- Ba2YInTe5 [Cmc21]: HSE06 + SOC undoped carriers of each sign (600 K) 4.3e+14 per cm³, undoped carriers of each sign (900 K) 3.8e+16 per cm³